Simulation summary

wurtzite gallium nitride, osmium replacing gallium, charge +2, spin 1/2, about Cs symmetry, nucleus: Ga with 4 N at 1.91 to 2.06 Å, 3.17 Å from the atom with the most spin, mean of 2 alike by PBEsol on HSE06 geometries (remark: the isotropic part lacks core polarization) => isotropic ⁶⁹Ga hyperfine coupling a 63.9 MHz, axial ⁶⁹Ga hyperfine coupling b (A∥ = a + 2b) 7.14 MHz